DFT results

crystal  symmetry  case  functional  remark  result
amorphous 3:1:1 indium-gallium-zinc oxide  -  O atom (bonded to 2 In and 1 Ga; to 2 In, 1 Ga and 1 Zn without the defect; 1.80 Å from the defect) at an O vacancy (charge +2; the missing O was bonded to 2 In and 1 Ga; nearest metals Ga at 1.8 Å, In at 2.0 Å, In at 2.5 Å, In at 3.4 Å and Zn at 3.5 Å)  LAK on r²SCAN geometries  such values missed their lab check; a learned potential made the glass; includes a lasting rearrangement of the glass  ¹⁷O C_Q 5.35 MHz
niobium boride (NbB2)  P6/mmm, #191  aluminum in an interstitial position  optB86b-vdW on r²SCAN geometries  not checked against measurements; it pushes an atom of B off its site  E_sol(Al) vs. bulk Al 7.84 eV
Si-doped cubic BN (F-43m) with 3.12% of the B sites substituted (2.7×10²¹ cm⁻³)  -  without spin-orbit coupling, periodic arrangement of neutral dopant atoms, undoped bulk r2SCAN cell dimensions  TASK on r²SCAN geometries  not checked against measurements  EF − EC (rigid-band approximation, undoped host at the same electron concentration) 0.785 eV; rigid-band DOS at EF of the host at the same n-type carrier concentration 5.5e+21 per eV per cm³
amorphous In-Ga-Zn oxide (In:Ga:Zn = 2:1:3)  -  H atom (neighbours In at 1.84 Å (which has 4 O), Ga at 1.89 Å (5 O); nearest O at 2.50 and 2.64 Å) at interstitial H (charge -1; as H on metal; nearest metals In at 1.8 Å, Ga at 1.9 Å, Zn at 2.5 Å, Zn at 3.2 Å and In at 3.3 Å)  HSE06 on r²SCAN geometries  such values missed their lab check, which had only other elements; a learned potential made the glass; usually not the lowest form at this charge; includes a lasting rearrangement of the glass  C_Q(²H) 0.057 MHz; EFG tensor asymmetry 0.24
Br transfer from adsorbed MoOBr2 to the Mo/Si-terminated tetragonal MoSi2(110) surface to give MoOBr* and Br*  -  -  RPBE//rev-vdW-DF2  -  activation energy (Ea) relative to the adsorbed reactant state 0.50 eV
aluminum nitride (AlN)  -  sulfur-for-nitrogen substitution neighboring a silicon-for-aluminum substitution, charge +1, spin 1/2, about Cs symmetry, nucleus: Al with 4 N at 1.87 to 1.90 Å, 4.94 Å from the atom with the most spin, mean of 2 alike  HSE06 hybrid DFT  the isotropic part lacks core polarization  a_iso(²⁷Al) 22.8 MHz; axial part b of the aluminum-27 hyperfine interaction (A∥ = A_iso + 2b) 1.16 MHz
bare amorphous InGaZnO4  -  band of the umbrella of CH3 bonded to Al (the higher in wavenumber of 2 such; one mode per cell) at the reacting site before the step AlMe2* → AlMe* + Me* (earlier: AlMe3 monomer dissociates at its bond to Me), 1.2 nm² cell  DFT (PBEsol)  not checked against measurements; one small patch, and a learned potential made the glass  integrated IR absorption intensity per cell, polarised along the surface normal 0.6 km/mol
hafnium zirconium oxide (HfZrO4)  Pc, #7  oxygen vacancy neighboring hydrogen in an interstitial position, O site, 2 Hf + 1 Zr neighbours at a mean 2.11 Å, net moment 1 μB at charge +2 and 0 μB at charge +1, metastable form at charge +1  r2SCAN meta-GGA  one charge is never the lowest (negative U); the pair isn't bound at some charges; this method missed its lab check  (+/2+) level relative to the valence band maximum 3.32 eV; (+/2+) level's depth below the conduction band minimum 1.15 eV
amorphous indium zinc oxide with an atomic In:Zn ratio of 2:1  -  O atom (neighbours In at 2.13 Å (which has 6 O), In at 2.13 Å (4 O), In at 2.17 Å (5 O), In at 2.39 Å (6 O); 2.36 Å from the defect) at an O vacancy (charge 0; the missing O was bonded to 3 In; nearest metals In at 1.6 Å, In at 2.0 Å, In at 2.1 Å, Zn at 3.6 Å and Zn at 3.6 Å)  LAK ΔSCF on r²SCAN geometries  not checked against measurements; a learned potential made the glass  EB(O 1s) − ⟨EB(O 1s, defect-free film)⟩ 0.01 eV
NH2* + O* ⟶ NH* + OH* on the Al-terminated (110) slab of ZrAl3 in the D0₂₃ structure  -  -  RPBE//rev-vdW-DF2  not checked against measurements  reaction energy with each species adsorbed separately 0.64 eV
freestanding Hf0.5Zr0.5O2 membrane with (101) faces and 6 cation layers, derived from the tetragonal P42/nmc polymorph  -  indexed with a 3.6 × 3.6 × 5.2 Å unit cell, Hf and Zr alternating plane by plane, unpassivated faces, 1 Mg at Hf sites plus 1 vacant O site per 45 Å² cell, dopants in the next-to-outermost cation layer  one-shot HSE06 on r²SCAN+rVV10 orbitals and geometries  the same calculation in r2SCAN+rVV10 missed its lab check; the doped film is only metastable; includes the doped film's leaving its phase with the dopants in the middle  Mg dopant segregation energy from the center of the film (negative favors segregation) 0.038 eV per Mg
amorphous gallium zinc oxide with an atomic Ga:Zn ratio of 1:5  -  O atom (bonded to 1 Ga and 2 Zn; to 1 Ga and 3 Zn without the defect; 3.54 Å from the defect) at an O vacancy (charge +2; the missing O was bonded to 4 Zn; nearest metals Zn at 1.6 Å, Zn at 1.9 Å, Zn at 2.2 Å, Zn at 2.5 Å and Zn at 3.1 Å)  r2SCAN meta-GGA  such values missed their lab check; a learned potential made the glass; includes a lasting rearrangement of the glass  ¹⁷O C_Q 3.98 MHz; EFG tensor asymmetry 0.20
Al2O3 on 4H-SiC(0001)  -  O atom (bonded to 4 Al at 1.88 to 2.02 Å; 4.5 Å from the defect's centre; 2.8 Å into the amorphous Al2O3 from the interface at the Si face (0001) of 4H-SiC) at interstitial H (charge +1; 1.2 Å into the amorphous Al2O3 from the interface at the Si face (0001) of 4H-SiC) in a stack  PBEsol ΔSCF on HSE06 geometries  atoms' shifts narrowly missed their lab check; one small model of the interface  core-level shift (CLS) of O 1s from its mean binding energy inside the pristine (defect-free) amorphous Al2O3 0.11 eV; O 1s ΔBE (initial-state part, ref. mean BE inside a-Al2O3 without the defect) 0.45 eV; O 1s binding energy shift arising from final-state effects, relative to the average line inside the amorphous Al2O3 in the absence of the defect -0.34 eV
Si(111), with one H on each top Si atom  -  etch step (*Si)3Si(OH) + H2O(g) + NH3(g) → (*Si)2Si(OH)2 + *SiH + NH3(g) (H2O breaking the Si-Si back bond, with NH3 as the proton's relay), 1.15 nm² cell  HSE06-D3(BJ)//r²SCAN+rVV10  its k-points omit Γ, so the gap may be too wide  calculated electronic gap of the starting thin slab model, counting surface states 1.84 eV; pre-reaction highest occupied energy level of the slab with respect to vacuum -5.22 eV; vacuum-referenced lowest unoccupied eigenvalue of the slab prior to the step -3.37 eV; calculated thin-slab band gap including surface states after the reaction step and removal of any gaseous product 1.91 eV; E_HOMO − E_vac of the slab (after the step, any gaseous product desorbed) -5.24 eV; bottom of the slab's unoccupied states relative to vacuum at the end of the step, with any evolved gas removed -3.33 eV
clean monoclinic ZrO2(-111)  -  ordered monolayer of the carboxylic acid C12H24O2 (R-COOH → RCOO* + H*, R = undecyl, H* on a surface anion)  rev-vdW-DF2  this kind of calculation missed its lab check  packing density with the lower energy per molecule (2.25 vs. 4.51) 2.25 molecules/nm²
aqueous cleavage of the Si-Si bond of SiH(OSiH3)2-SiH3 (a cluster model of silicon's native oxide) by HF2⁻ with NH4⁺  -  associative route in 1 M pre-associated etchant with 3 extra explicit solvent waters  ωB97M-V/SMD//B3LYP-D4  this method missed its lab check; the change with temperature is unreliable; B3LYP-D4 and ωB97M-V disagree, so the saddle may be misplaced  free energy of activation ΔG_act (80 °C, max. rise from reactants or any prior minimum) 83.4 kJ mol⁻¹; log10 of the Eyring rate constant per bond (s⁻¹) at 80 °C and 1 M preassociated etchant 0.5
the reaction ScI* + H* → Sc* + HI* on Sc/Si-terminated ScSi(010) (axes c < a < b)  -  -  RPBE//rev-vdW-DF2  a lower minimum lies just before the saddle; the saddle is mainly another motion than the bond's breaking  transition-state energy relative to the separately adsorbed reactants 2.95 eV
bixbyite In2O3  Ia-3, #206  gallium-for-indium substitution neighboring interstitial oxygen, charge +1, spin 1/2, on the In site with 6 O at a mean 2.19 Å, about C1 symmetry, nucleus: O with 3 In at 2.11 to 2.26 Å and 1 Ga at 2.21 Å, 2.61 Å from the atom with the most spin  r²SCAN on HSE06 geometries  in a test radical the isotropic part was over 25% off the all-electron value  isotropic part of the ¹⁷O hyperfine tensor -3.96 MHz; anisotropic ¹⁷O hyperfine coupling constant b (A∥ = a + 2b) -5.84 MHz
SiH3Cl adsorbed on the CH3O-precovered Si-terminated NbSi2(10-12) surface (7.8 CH3O/nm²)  -  A = 1.53 nm²  rev-vdW-DF2  the surface itself rearranges; an adsorbed state may be short-lived; it may split as it lands  net charge of the adsorbed species by Bader analysis 0.00 e; work-function difference between the surface with and without the adsorbate -0.01 eV; highest harmonic vibrational frequency of the adsorbate 2202 1/cm
P-site vacancy with H added, near the interface of pseudomorphic In0.5Ga0.5As on InP(001)  -  distance from interface 1 into the InP: 2.3 Å  HSE06 hybrid DFT  one site in one model  net magnetic moment (spin only) in charge state +2 0.00 μ_B; shortest bond length of the H atom, to In, charge state +2 2.039 Å; IAO atomic charge of H for the defect in charge state +2 -0.18 e
(2×2) phase of fcc-site O on Ir(111) at 1/4 ML coverage  -  Si atom (in C2H6ClSi; bonded to 2 C and Cl, and to O of the surface) of reacted SiMe2Cl2 (split into C2H6ClSi (on Ir and O) and Cl (on Ir)), adsorbate coverage of 0.98 per nm²  PBEsol ΔSCF on r²SCAN+rVV10 geometries  not checked against measurements; other products may be lower  core-level Si 2p3/2 binding-energy shift (relative to Si bonded to 2 C and 2 Cl in gaseous SiMe2Cl2, after adding the adsorbate-free surface's work function) -1.62 eV
alpha-quartz SiO2(0001) bearing 9.7 geminal silanol groups per square nanometer  -  surface O atom (bonded to H, and to S of the adsorbate; accepting an H bond from O, donating an H bond to O; 0.7 Å above the adsorbate-free surface's top heavy atom) beside reacted atomic S (turned into HOS (with OH from the slab, on Si)), adsorbate coverage of 0.70 per nm²  r²SCAN+rVV10  other products may be lower  r(O-H) 0.98 Å; distance from surface O to the bonded S atom of the adsorbate 1.68 Å; H-to-acceptor separation in the H bond donated to oxygen 1.75 Å; H-bond distance as acceptor, measured to the H on the donor O 1.71 Å
amorphous 2:3:1 indium-gallium-zinc oxide  -  O atom (neighbours Ga at 2.02 Å (which has 5 O), In at 2.11 Å (4 O), In at 2.14 Å (5 O); 2.54 Å from the defect) at an O vacancy (charge 0; the missing O was bonded to 2 In and 2 Ga; nearest metals Ga at 1.6 Å, In at 2.0 Å, In at 2.2 Å, Ga at 2.2 Å and Zn at 3.5 Å), broadened by 1 eV, energy scale aligned to the experimental peak of ZnO  r²SCAN with half a core hole  not checked against measurements; a learned potential made the glass  maximum cross-section σ_max of the 1st of 3 O K-edge absorption peaks 1.01 Mb; O K-edge XAS peak cross-section (peak 2 of 3) 0.78 Mb; σ_abs at the 3rd of 3 O K-edge peaks 0.46 Mb
an O vacancy near the interface of monoclinic ZrO2(001) on amorphous SiO2  -  0.2 Å into the monoclinic ZrO2 from interface 1, total charge 0, reaction: the O vacancy + H2 → 2 H on its cations  r²SCAN+rVV10 + transition-state theory with a kT/h prefactor  one path at one site in one model; not checked against measurements  log10 kf (kf in s⁻¹, ZPE-corrected) at 125 °C 4.4; log10 kf (kf in s⁻¹, ZPE-corrected) at 400 °C 8.1; log10(k_rev/s⁻¹) with zero-point energy correction at 125 °C -6.4; log10(k_rev/s⁻¹) with zero-point energy correction at 400 °C 1.7
saddle point for the gas-phase RuCl2(CO)3 + N2H4 → Ru(NH2NH)Cl(CO)3 + HCl protonolysis reaction  -  step 2 of 2 on the singlet surface  ωB97X-D3(BJ)  -  d(H–Cl) for the bond formed by the reaction 1.28 Å; H–Cl Mayer BO (bond made in the reaction) 0.95
monoclinic HfO2  -  niobium-for-hafnium substitution neighboring hydrogen in an interstitial position, spin magnetic moments of 0 and 1 μB in charge states 0 and -1, respectively  DD-r²SCAN  -  mass-weighted displacement ΔQ between charge states 0 and -1 1.67 amu^½ Å; maximum atomic displacement between charge states 0 and -1 0.16 Å
splitting of surface-bound HF into adsorbed fluorine and hydrogen atoms on Rh(100)  -  -  optB88-vdW//rev-vdW-DF2  not checked against measurements  reaction energy with each species adsorbed separately -0.47 eV
orthorhombic Hf0.5Zr0.5O2(100) slab supported on non-crystalline SiO2  -  Si atom (bonded to 4 O at 1.57 to 1.68 Å; 2.8 Å from the defect's centre; 1.0 Å into the amorphous SiO2 from the interface) at an O vacancy with added F (charge +1; 0.4 Å into the orthorhombic Hf0.5Zr0.5O2 from the interface) in a stack  PBEsol ΔSCF on HSE06 geometries  atoms' shifts narrowly missed their lab check; one small model of the interface; the alloy is an ordered stand-in; the frozen core made Si's shifts 12% too large in test molecules  core-level shift (CLS) of Si 2p from its mean binding energy inside the pristine (defect-free) amorphous SiO2 0.33 eV; Si 2p ΔBE (initial-state part, ref. mean BE inside a-SiO2 without the defect) 0.74 eV; Si 2p binding energy shift arising from final-state effects, relative to the average line inside the amorphous SiO2 in the absence of the defect -0.41 eV
InGaZnO4:Sc (R3m, 11.1% substitution on the Ga site, [Sc] = 1.4×10²¹ cm⁻³)  -  periodically doped crystal, Ga and Zn segregated by layer, neutral dopants, cell held at the pristine r2SCAN size and shape, no spin-orbit interaction  HSE06 on r²SCAN geometries  not checked against measurements  conduction electron group velocity as a fraction of the undoped band's at the filling level for one electron per dopant atom, corrected for folding by the dopant superlattice 0.99; Bloch spectral weight of the unfolded CB where EF would lie if each dopant donated one electron 97 %; Sc contribution to the conduction band at the energy reached by filling it with one electron per dopant 0.8 %; fraction of the conduction band on the replaced host atom prior to doping, at the filling level for one electron per dopant 1.8 %
non-crystalline La2Si2O7  -  reaction La-O + CH3OH → La-OCH3 + H-O of one molecule with one La-O bond, one representative bond of length 2.51 Å between the attacked La (bound to 7 O) and the departing O (bound to 1 Si and 2 La, at 97° and 136° to the bond)  r²SCAN on r²SCAN+rVV10 geometries  the same calculation in r2SCAN+rVV10 missed its lab check on reaction energies; a learned potential made the glass; other bonds change too; the search is unsure in glasses with a metal; the molecule falls apart with no barrier  overall reaction energy from the free gas molecule and guest-free glass to the product (negative if downhill) 1.60 eV
Mg_Ti in C49-TiSi2(021) (Si termination, site depth 1.0 Å)  -  a < c < b, Mg relaxes to an off-lattice position  BEEF-vdW on rescaled rev-vdW-DF2 geometries  the same calculation in rev-vdW-DF2 missed its lab check on pure metals; the real surface would probably be partly covered by its own adatoms  E_f(Mg_Ti) with respect to solid Mg and Ti 1.67 eV; solute segregation energy (zero at the corresponding site 4.5 Å deep, negative where this site is more stable) -1.25 eV
crystalline Si3Ge (P-4m2) with 1.9×10²⁰ cm⁻³ of B impurities at 0.521% Si-site occupancy  -  ordered alloy, neutral dopant array, 4 Si nearest neighbours, unrelaxed cell (undoped r2SCAN lattice), site symmetry -42m, SOC off  TASK on r²SCAN geometries  the same calculation in HSE06 missed its lab check; another form is close in energy, and other methods may prefer it  Drude optical mass parallel to c for the rigid valence bands of the undoped host with the same number of holes 0.283 m0; Drude optical mass transverse to c for the rigid valence bands of the undoped host with the same number of holes 0.288 m0